Relaxed structures from a DFT study of Hf on Si's site next to Mg on Si's site in Si3N4 (P63/m)

They can include metastable forms and reference structures, such as a clean host or a free molecule. Learned potentials proposed many of the starting structures, and made any amorphous part.

A periodic cell (HfMgN96Si70, charge -2), relaxed in HSE06:
168
Lattice="0 -13.173 0 11.4082 -6.5865 0 -3.8027 6.5865 11.6245" pbc="T T T"
N 8.632 -15.394 0.72
Mg 5.576 -14.75 0.722
Si 10.009 -14.357 0.713
Hf 2.602 -14.182 0.727
N 4.975 -12.86 0.727
N 1.411 -11.223 0.728
N 8.974 -11.216 0.717
Si -0.184 -10.521 0.727
Si 7.38 -10.519 0.723
N 0.003 -8.799 0.719
N 7.613 -8.805 0.736
N 4.827 -8.71 0.73
Si 1.578 -8.092 0.722
Si 9.211 -8.145 0.735
Si 6.258 -7.736 0.74
N 1.366 -6.381 0.724
N 9.076 -6.418 0.731
N 5.21 -4.758 0.737
Si 3.626 -4.039 0.729
N 3.842 -2.431 0.72
N 0.905 -2.18 0.732
N 10.427 -17.61 2.188
Si 7.854 -15.891 2.223
N 9.981 -13.392 2.158
Si 5.127 -12.002 2.174
Si 9.811 -11.665 2.167
N 6.575 -11.011 2.176
N 3.798 -10.885 2.236
Si 4.022 -9.201 2.183
N 10.011 -8.593 2.209
N 2.431 -8.515 2.167
N 6.258 -6.812 2.204
Si 9.027 -5.468 2.182
Si 1.368 -5.443 2.186
Si 6.057 -5.084 2.192
N 2.802 -4.502 2.199
N -0.009 -4.405 2.199
N 7.658 -4.442 2.183
Si 0.201 -2.683 2.189
Si 2.22 -11.554 2.268
N 6.356 -15.23 2.408
N 2.419 -13.214 2.479
Si 10.037 -14.328 3.614
N 5.204 -12.959 3.644
N 8.972 -11.212 3.616
Si 7.384 -10.517 3.624
N 0.01 -8.762 3.613
N 4.827 -8.727 3.639
Si 1.595 -8.098 3.624
Si 6.248 -7.744 3.649
N 1.379 -6.384 3.642
N 9.041 -6.401 3.647
N 5.182 -4.645 3.634
Si 3.603 -3.912 3.621
N 8.721 -15.426 3.669
Si 5.43 -14.7 3.662
N 1.371 -11.094 3.705
Si -0.228 -10.467 3.655
N 7.608 -8.802 3.66
Si 9.196 -8.127 3.652
N 1.025 -2.175 3.653
N 3.806 -2.192 3.682
Si 2.434 -1.134 3.745
N -1.42 -6.782 5.048
Si 5.175 -12.024 5.087
Si 2.205 -11.636 5.125
N 3.801 -10.97 5.107
N 6.579 -10.998 5.083
Si 4.018 -9.256 5.079
N 2.442 -8.536 5.063
N 6.22 -6.791 5.096
Si 1.379 -5.424 5.081
Si 8.987 -5.434 5.088
Si -1.594 -5.06 5.064
Si 6.014 -5.068 5.085
N -0.003 -4.386 5.085
N 2.787 -4.412 5.083
N 7.604 -4.398 5.085
Si 0.219 -2.674 5.099
Si 7.819 -2.679 5.084
N -1.37 -1.978 5.104
N 6.245 -1.956 5.147
N -1.02 2.17 5.102
N 2.373 -0.19 5.189
N 8.634 -15.366 6.536
N 8.977 -11.184 6.506
Si 7.389 -10.495 6.528
N 0 -8.776 6.497
N 4.836 -8.765 6.523
Si 1.595 -8.095 6.505
Si 9.202 -8.106 6.548
Si -1.388 -7.744 6.48
Si 6.23 -7.741 6.54
N 1.398 -6.372 6.525
N 9.017 -6.382 6.541
N 5.172 -4.621 6.536
Si 3.588 -3.91 6.537
N 5.207 -12.965 6.551
N 1.372 -11.188 6.576
Si -0.213 -10.491 6.553
N 7.61 -8.78 6.551
N 1.026 -2.183 6.559
N 3.804 -2.195 6.568
Si 5.398 -1.516 6.564
Si 2.425 -1.155 6.597
N 2.446 -8.533 7.92
N -1.434 -6.778 7.89
Si 5.18 -12.018 7.998
N 3.802 -10.975 8
N 6.584 -11 7.978
Si 4.019 -9.256 7.979
N 6.197 -6.785 7.984
Si 1.374 -5.438 7.99
Si -1.599 -5.053 7.957
Si 6.013 -5.063 7.986
N -0.003 -4.388 7.978
N 2.778 -4.413 7.986
N 7.604 -4.391 7.981
Si 0.214 -2.677 8.004
Si 7.823 -2.676 7.99
N -1.362 -1.955 7.995
N 6.234 -1.982 8.005
N 2.413 -0.199 8.029
Si -2.421 1.159 7.99
Si 2.212 1.525 8.019
N -1.016 2.173 8.002
Si -1.369 -7.722 9.334
Si 7.378 -10.467 9.424
N 0.005 -8.778 9.388
N 4.92 -8.832 9.394
N 7.617 -8.762 9.446
Si 1.629 -8.113 9.407
Si 6.238 -7.739 9.43
N 1.4 -6.372 9.432
N 5.17 -4.632 9.438
N -2.432 -4.508 9.376
Si 3.582 -3.932 9.446
N 3.803 -2.217 9.442
N 1.022 -2.143 9.444
Si -2.207 -1.514 9.44
Si 5.391 -1.539 9.447
N -2.421 0.2 9.429
N 5.236 0.187 9.441
N -2.776 4.408 9.436
Si 2.443 -1.159 9.462
N 1.379 1.947 9.467
Si -0.2 2.675 9.465
N -1.383 -6.628 10.6
N 2.556 -8.64 10.66
Si 4.053 -9.302 10.841
Si -1.583 -4.968 10.814
N -0.005 -4.3 10.848
Si 5.224 -12.053 10.904
N 3.855 -11.026 10.9
N 6.623 -11.022 10.891
N 6.181 -6.806 10.891
Si 1.324 -5.417 10.903
Si 6.009 -5.08 10.89
N 2.773 -4.426 10.896
N 7.596 -4.406 10.871
Si 7.807 -2.683 10.898
Si 0.219 -2.616 10.901
N 6.209 -2.007 10.888
N -1.372 -1.929 10.9
N 2.454 -0.224 10.903
Si -2.435 1.142 10.886
Si 2.254 1.504 10.906
N -1.001 2.082 10.884
